Q: What does HSE06 give for Zr at the Ca position (ZrCa) in Ca2Pd3Zn (R-3m) (1 out of 8)?
A: The electronic density of states near the Fermi level (within about 0.4 eV) is 0.365 states/eV per atom.

Task: estimate the HISS result for HgZnSn2Sb4 (I-4).
Answer: calculated widest DOS gap near the Fermi level EF 0.351 eV and calculated E_gap (HOMO-LUMO) 0.351 eV

Q: What does GGA-PBEsol give for the (010) surface plane of La3Al2Sn2 (Immm) (9.1 Å thin film)?
A: The specific surface energy is 1.19 J/m2.

Task: estimate the r²SCAN result for the (010) surface plane of SrAgAl2Si (Imm2) (10.9 Å thin film).
Answer: electronic density of states near the Fermi level (within about 0.2 eV) 0.347 states/eV per atom

Q: What does r²SCAN give for the (11-20) surface of YNi2Cu (R-3m) (4.0 Å film)?
A: The average distance from each atom to its closest neighbor is 2.439 angstrom, the geometric slab thickness excluding atomic radii is 2.224 angstrom and the separation of the closest pair of atoms is 2.367 angstrom.

Q: What does HSE03 give for the (110) surface of MnCo5 (P4/mmm) (6.9 Å film)?
A: The spin polarization near the Fermi level is -14.77 % and the maximum spin magnetic moment on a single atom is 4.165 μB.

Task: estimate the GGA-PBEsol result for the (010) surface plane of CsK2Cl3 (Immm) (6.6 Å thin film).
Answer: specific surface energy 0.10 J/m2

Task: estimate the HISS result for the (100) surface of LaAuAgGe2 (I-4m2) (6.5 Å film).
Answer: calculated Eg 0.00 eV

Q: What does HSE06 give for the (100) surface plane of GeSiCSn (Pmm2) (16.2 Å thin film)?
A: The vacuum work function is 4.79 eV.

Q: What does r2SCAN+rVV10 give for a neutral O-site vacancy (VO) (6-fold site) in Mg6AlO8 (Fm-3m) (60 atoms per supercell)?
A: The electronic density of states near the Fermi level (within about 0.4 eV) is 0.499 states/eV per atom.

Q: What does HSE06 give for a (10-10)-cut slab of MgPd3Cu2 (film thickness ~7 Å, {211}-oriented with respect to the parent cubic axes, Au in place of the outermost Cu)?
A: The calculated Eg is 0.00 eV.

Q: What does GGA-PBEsol give for the (001) surface plane of MnAu2Sn6 (Immm) (14.3 Å thin film)?
A: The vacuum work function is 4.45 eV.

Q: What does BEEF-vdW give for W at the Ta position (WTa) (site 3 of 3) in HfTa3C3 (R3m) (1 out of 12)?
A: The electronic density of states near the Fermi level (within about 0.4 eV) is 0.387 states/eV per atom.

Q: What does HISS give for the (100) surface plane of MnBiS2Br (C2/m) (12.5 Å thin film) (remark: not the ground state)?
A: The maximum spin magnetic moment on a single atom is 4.614 μB.

Task: estimate the MACE-MPA-0 (machine-learned potential) result for N substituting for O (site 4 of 4) in MgTi2O4 (R3m) (1 in 16).
Answer: substitution energy E_sub 2.33 eV

Task: estimate the vdW-DF2 result for the (010) surface plane of TiCoSi (P2_1/m) (7.3 Å thin film).
Answer: vacuum work function 4.36 eV